DFT results

Within DFT-HSE06, Cu on the Ni site in BNiRh$_{2}$Y (P2/m) (1 in 6) is found to have a substitution energy of 0.88 eV.
Within SevenNet-l3i5 (machine-learned potential), Ni$_{3}$Pd$_{8}$Pt (P1) is found to have a volume of 14.5 Å³ per atom.
The (110) surface of Mg2TiAu3 (P4/mmm) (6.7 Å film) was studied in DFT-r2SCAN, where its mean distance to the nearest neighbour equals 2.759 Å, its distance between the film's outermost nuclei equals 4.775 Å and its shortest distance between two atoms equals 2.726 Å.
Within DFT-r2SCAN, PbSeSnTe (I$\bar{4}$m2) is found to have a reflectance at 589 nm of 62.26 %, a refractive index at 589 nm of 5.227, a refractive index at 193 nm of 1.210 and an extinction coefficient at 193 nm of 1.257.
Within DFT-PBEsol, Ta on the Ag site in silver indium diselenide (R$\bar{3}$m) (1 in 13) is found to have a substitution energy of -0.73 eV.
Within DFT-PBEsol, CrMnO$_{8}$Sb$_{2}$ (Cmmm) (remark: not the ground state; without LO-TO splitting) is found to have a highest zone-center phonon frequency of 654 cm⁻¹.
The (100) surface of Cd3Zn2S5 (C2) (17.9 Å film) was studied in DFT-HSE06, where its mean distance to the nearest neighbour equals 2.360 Å, its distance between the film's outermost nuclei equals 18.02 Å and its shortest distance between two atoms equals 2.131 Å.
Hf3Au4 (I4/mmm) was studied in r²SCAN+SOC, where its density of states within about 0.4 eV of the Fermi level equals 0.388 states/eV per atom.
Within DFT-HSE06, the Au$_{5}$In(110) surface (P2/m) (8.5 Å film) is found to have a theoretical band gap of 0.00 eV.
CoNi$_{2}$Pd (P4/mmm) was studied in DFT (LDA), where its net magnetic moment equals 0.78 μB per atom.
AgPbPr (P6$_{3}$mc) was studied in DFT-PBEsol (remark: not the ground state), where its lattice constant a equals 4.828 Å, its lattice constant c equals 7.558 Å, its density equals 9.928 g/cm³, its mean distance to the nearest neighbour equals 2.960 Å and its shortest distance between two atoms equals 2.861 Å.
CaZn2Ga3 (P6/mmm) was studied in DFT-r2SCAN, where its density of states within about 0.4 eV of the Fermi level equals 0.312 states/eV per atom.
Within DFT-r2SCAN, ordered KTa$_{0.75}$Nb$_{0.25}$O$_{3}$ (Im$\bar{3}$m) is found to have a lattice constant a of 7.983 Å.
Within DFT-PBEsol, Sb on the Sn site in HfPd$_{9}$Sn$_{2}$ (P4/mmm) (1 in 4) is found to have a density of states within about 0.4 eV of the Fermi level of 0.262 states/eV per atom.
Within optB88-vdW, the IrRhTi$_{4}$(101) surface (P4/mmm) (8.7 Å film) is found to have a density of states within about 0.2 eV of the Fermi level of 0.896 states/eV per atom.
Within GW (G0W0@r²SCAN), neutral interstitial H in rock-salt strontium sulphide (32-atom cell) (remark: doubtful) is found to have a theoretical widest gap near the Fermi level of 1.923 eV. In experiments on undoped SrS (rock salt, Fm-3m), the band gap is 4.3 eV (indirect).